First-principles data

non-crystalline Ga2O3, O atom (bonded to 3 Ga; 3.65 Å from the defect) at an O vacancy (charge 0; the missing O was bonded to 3 Ga; nearest metals Ga at 1.3 Å, Ga at 1.7 Å, Ga at 3.0 Å, Ga at 3.2 Å and Ga at 3.3 Å) / HSE06 on r2SCAN geometries (remark: such values missed their lab check; a learned potential made the glass; includes a lasting rearrangement of the glass) / quadrupole coupling C_Q of ¹⁷O 6.20 MHz
amorphous InGaZnO_x (In/Ga/Zn molar ratio 5/1/3), O atom (bonded to 3 In; 2.89 Å from the defect) at an O vacancy (charge 0; the missing O was bonded to 1 Ga and 2 Zn; nearest metals Ga at 1.6 Å, Zn at 1.7 Å, Zn at 1.8 Å, In at 3.0 Å and Ga at 3.4 Å) / HSE06 on r2SCAN geometries (remark: such values missed their lab check; a learned potential made the glass) / quadrupole coupling C_Q of ¹⁷O 6.20 MHz
amorphous In-Ga-Zn oxide (In:Ga:Zn = 1:1:4), O atom (neighbours Ga at 1.89 Å (which has 4 O), Zn at 1.96 Å (4 O), Zn at 2.04 Å (4 O), Zn at 2.09 Å (5 O); 2.46 Å from the defect) at an O vacancy (charge +2; the missing O was bonded to 1 In and 3 Zn; nearest metals Zn at 2.0 Å, Zn at 2.3 Å, In at 2.4 Å, Zn at 2.6 Å and Zn at 3.3 Å) / LAK on r2SCAN geometries (remark: such values missed their lab check; a learned potential made the glass; the sign means little, as η is near 1) / quadrupole coupling C_Q of ¹⁷O -2.81 MHz / field-gradient asymmetry η 0.91
a-InGaZnO4 (low density, 5.53 g/cc), O atom (bonded to 1 Ga and 2 Zn; to 1 In, 1 Ga and 2 Zn without the defect; 2.67 Å from the defect) at an O vacancy (charge +2; the missing O was bonded to 1 Ga and 2 Zn; nearest metals Zn at 2.3 Å, Ga at 2.3 Å, Ga at 3.0 Å, Zn at 3.2 Å and Ga at 3.8 Å) / HSE06 on r2SCAN geometries (remark: such values missed their lab check; a learned potential made the glass; includes a lasting rearrangement of the glass) / quadrupole coupling C_Q of ¹⁷O 5.18 MHz
amorphous In-Ga-Zn oxide (In:Ga:Zn = 4:2:3), O atom (bonded to 4 Zn; 2.54 Å from the defect) at interstitial H (charge -1; as H on metal; nearest metals In at 1.8 Å, Zn at 2.3 Å, In at 2.8 Å, Zn at 3.0 Å and Zn at 3.1 Å) / LAK on r2SCAN geometries (remark: such values missed their lab check; a learned potential made the glass; usually not the lowest form at this charge) / quadrupole coupling C_Q of ¹⁷O -2.63 MHz
amorphous InGaZnO_x (In/Ga/Zn molar ratio 2/1/2), O atom (bonded to 1 In, 1 Ga and 2 Zn; 3.21 Å from the defect) at interstitial H (charge -1; as H on metal; nearest metals Zn at 1.6 Å, Zn at 1.7 Å, Ga at 2.8 Å, Zn at 3.3 Å and Ga at 3.3 Å) / LAK on r2SCAN geometries (remark: such values missed their lab check; a learned potential made the glass; usually not the lowest form at this charge) / quadrupole coupling C_Q of ¹⁷O 2.28 MHz
amorphous oxide of In and Zn in the atomic ratio 1:1, O atom (neighbours Zn at 2.05 Å (which has 4 O), In at 2.13 Å (5 O), In at 2.13 Å (5 O), In at 2.14 Å (6 O); 2.67 Å from the defect) at an O vacancy (charge 0; the missing O was bonded to 3 In and 1 Zn; nearest metals Zn at 1.9 Å, In at 2.1 Å, In at 2.2 Å, In at 2.7 Å and Zn at 3.3 Å) / r²SCAN (remark: such values missed their lab check; a learned potential made the glass; the structure isn't a minimum in HSE06; it may ionize in a larger cell) / quadrupole coupling C_Q of ¹⁷O -3.41 MHz / field-gradient asymmetry η 0.66
amorphous InGaZnO_x (In/Ga/Zn molar ratio 4/1/1), O atom (bonded to 3 In and 1 Zn; 2.82 Å from the defect) at an O vacancy holding one H (charge -1; as H on metal; the missing O was bonded to 1 In and 2 Ga; nearest metals Zn at 1.7 Å, In at 1.8 Å, In at 2.3 Å, In at 2.4 Å and Ga at 3.5 Å) / r²SCAN (remark: such values missed their lab check; a learned potential made the glass; metals trap two of the electrons, and in HSE06 such forms are almost never as stable as charge +1) / quadrupole coupling C_Q of ¹⁷O 3.92 MHz / field-gradient asymmetry η 0.65